Computed values

1. monoclinic Cu2Ga2SeS3 (C2): r2SCAN isochoric specific heat at 298 K 0.411 J/(g K)
2. monoclinic cesium bisulfate (P21/c): r2SCAN mean phonon frequency (Cs) 58 cm-1, mean phonon frequency (H) 1637 cm-1, mean phonon frequency (S) 665 cm-1, mean phonon frequency (O) 485 cm-1
3. BaMg2Au2 (I4/mmm): r2SCAN plasma energy (a) 4.9 eV, plasma energy (c) 4.2 eV
4. monoclinic Ca2SnO2S2 (C2/m), p-type transport: r2SCAN + spin-orbit coupling highest power factor over relaxation time (300 K) 14 ×10¹⁰ W/(m K² s), highest power factor over relaxation time (600 K) 38 ×10¹⁰ W/(m K² s), highest power factor over relaxation time (900 K) 51 ×10¹⁰ W/(m K² s)
5. orthorhombic KCuHfSe2S (Cmcm): r2SCAN rms displacement along one axis at 298 K (K) 0.138 Å, rms displacement along one axis at 298 K (Cu) 0.119 Å, rms displacement along one axis at 298 K (Hf) 0.096 Å, rms displacement along one axis at 298 K (Se) 0.092 Å, rms displacement along one axis at 298 K (S) 0.093 Å
6. orthorhombic SrBiO2Cl (Cmcm), calculated at 300 K: r2SCAN frequency below which heat is carried in 100 nm grains (50%) 61 cm-1, frequency below which heat is carried in 100 nm grains (90%) 382 cm-1
7. tetragonal Zr2Pd2InSb (I-42d), calculated at 600 K: r2SCAN frequency below which heat is carried (50%) 58 cm-1, frequency below which heat is carried (90%) 140 cm-1
8. monoclinic PtN2S2 (C2/m), n-type carriers: HSE06 + spin-orbit coupling Seebeck coefficient at 600 K (doping 1e+18 per cm³) -789 μV/K, Seebeck coefficient at 600 K (doping 1e+19 per cm³) -591 μV/K, Seebeck coefficient at 600 K (doping 1e+20 per cm³) -393 μV/K, Seebeck coefficient at 600 K (doping 1e+21 per cm³) -196 μV/K
9. SrSi6N8 (Imm2): r2SCAN electron Frohlich coupling 3.76, electron polaron binding 212 meV, hole Frohlich coupling 3.73, hole polaron binding 210 meV, hole polaron mass 4.8 m_e, mean longitudinal polar phonon 53 meV
10. triclinic TeS (P1): r2SCAN+rVV10 isochoric specific heat at 298 K 0.293 J/(g K)
11. α-ruthenium tetraphosphide, calculated at 600 K: r2SCAN cubic forces at classical thermal displacements percent of harmonic 17, four phonon percent of heat carrying phonons scattering 7, tunnelling percent of conductivity 2
12. cubic AlTa3N4 (Pm-3m), aluminum 2p core state, reference: aluminium, in space group 225: r2SCAN binding energy from the Fermi level 74.93 eV, binding energy shift 2.23 eV, initial state part of the shift 2.82 eV, screening part of the shift -0.58 eV